We ran HSE06@PBE on a sheet of orthorhombic MoSe4W (Pmma) (2L) and found that its ionisation energy is 5.16 eV.
When ScInO3 (R-3) is calculated with MACE-MPA-0 (machine-learned potential) (remark: without LO-TO splitting), the highest Γ-point phonon frequency is 594 1/cm.